Simulation summary

| crystal | symmetry | theory | near-Fermi-level density of states (DOS, window half-width ≈ 0.2 eV) [states/eV per atom] | mean Fermi velocity ⟨vF⟩ [10⁵ m/s] |
|---|---|---|---|---|
| CaIrB | P-6m2 | HSE06 | 0.296 | 6.272 |